Crystal  Symmetry  System  Functional  Density of states within about 0.2 eV of the Fermi level [states/eV per atom]
V6MoW3  Amm2  on the lattice of Nb6MoW3  SG4  1.297